Simulation summary

Within LAK on r2SCAN geometries, a Zn atom (bonded to 4 O; 2.43 Å from the defect) at interstitial H (charge -1; as a hydroxyl; nearest metals Zn at 2.4 Å, Zn at 2.4 Å, Zn at 2.5 Å, Zn at 2.5 Å and Ga at 2.6 Å) in low-density non-crystalline InGaZnO$_4$ (mass density 4.75 g/cm³) (remark: such values missed their lab check; a learned potential made the glass; it may ionize in a larger cell; metals trap two of the electrons, and in HSE06 such forms are almost never as stable as charge +1) is found to have a ⁶⁷Zn quadrupole coupling C_Q (eQV_zz/h) of -20.6 MHz.